Computed values

Task: estimate the r2SCAN result for the Ga3MnMg2(001) surface (No. 63).
Answer: surface energy 0.97 J/m2

Q: What does r2SCAN give for the Pt8Zr(411) surface (No. 139)?
A: The surface energy is 1.96 J/m2.

Task: estimate the r2SCAN result for the Ga2Sr3P4(010) surface (No. 15).
Answer: surface energy 0.59 J/m2

Q: What does r2SCAN give for the MgCa2BaSi2O8(01-12) surface (No. 147)?
A: The surface energy is 1.14 J/m2.

Q: What does r2SCAN+rVV10 give for the (111) surface of AsS2 (C2) (remark: perhaps lowered by a distortion)?
A: The surface energy is 0.47 J/m2.

Q: What does r2SCAN give for the Bi2Ba5O2(010) surface (No. 62)?
A: The surface energy is 0.39 J/m2.

Task: estimate the r2SCAN result for the InHf(100) surface (No. 123).
Answer: surface energy 1.54 J/m2

Task: estimate the r2SCAN result for the (010) surface of Pd8Au3 (C2/m).
Answer: surface energy 1.59 J/m2

Task: estimate the r2SCAN result for the (110) surface of Ba7In3O2 (Cmmm).
Answer: surface energy 0.49 J/m2

Q: What does r2SCAN give for the Ir3Ti2Li(01-11) surface (No. 164)?
A: The surface energy is 2.77 J/m2.

Task: estimate the r2SCAN result for the (1-11) surface of Ca7Zn24GeO32 (P1).
Answer: surface energy 0.75 J/m2

Task: estimate the r2SCAN result for the (11-3) surface of LaPd3Si2 (C2/m).
Answer: surface energy 1.23 J/m2

Q: What does r2SCAN give for the VCu3Te3Se(02-21) surface (No. 160) (remark: may be polar)?
A: The surface energy is 0.53 J/m2.

Task: estimate the r2SCAN result for the (30-1) surface of SbAs2Se6 (C2/c).
Answer: surface energy 0.14 J/m2

Task: estimate the r2SCAN+rVV10 result for the TiSi2O6(100) surface (No. 15).
Answer: surface energy 0.94 J/m2

Task: estimate the r2SCAN result for the MnCrZr(021) surface (No. 6).
Answer: surface energy 2.07 J/m2

Task: estimate the r2SCAN result for the Tb5Ge3C(10-11) surface (No. 193) (remark: perhaps lowered by a distortion).
Answer: surface energy 1.07 J/m2

Q: What does r2SCAN+rVV10 give for the spinel CdY2Se4(100) surface?
A: The surface energy is 0.69 J/m2.

Q: What does r2SCAN give for the Be2AuZr2(211) surface (No. 127)?
A: The surface energy is 2.06 J/m2.

Task: estimate the PBEsol result for the Cu4Nd3Ge4(114) surface (No. 71).
Answer: surface energy 1.31 J/m2

Task: estimate the r2SCAN+rVV10 result for the ZnBa2P2(110) surface (No. 72).
Answer: surface energy 0.64 J/m2

Task: estimate the r2SCAN result for the ErPr2Si2(221) surface (No. 127).
Answer: surface energy 1.27 J/m2

Task: estimate the r2SCAN result for the Mg10SrLi2(110) surface (No. 69).
Answer: surface energy 0.70 J/m2

Task: estimate the r2SCAN result for the InMgSc(21-30) surface (No. 189).
Answer: surface energy 1.19 J/m2

Q: What does r2SCAN+rVV10 give for the (100) surface of LaSb2 (Cmce)?
A: The surface energy is 0.79 J/m2.

Q: What does r2SCAN give for the W7Nb(201) surface (No. 123)?
A: The surface energy is 3.73 J/m2.

Task: estimate the r2SCAN result for the chalcopyrite CdSiAs2(101) surface.
Answer: surface energy 0.77 J/m2

Q: What does r2SCAN+rVV10 give for the Pb23CaO24(001) surface (No. 38)?
A: The surface energy is 0.20 J/m2.

Task: estimate the r2SCAN result for the (110) surface of TiNb2N (P4/nmm).
Answer: surface energy 1.84 J/m2

Task: estimate the r2SCAN result for the (100) surface of Mg7NiSc16O32 (P-43m) (remark: may be polar).
Answer: surface energy 1.75 J/m2

Q: What does r2SCAN+rVV10 give for the Al2Ca3As4(101) surface (No. 15)?
A: The surface energy is 0.69 J/m2.

Q: What does r2SCAN give for the FeMo5Ta6(001) surface (No. 71)?
A: The surface energy is 2.83 J/m2.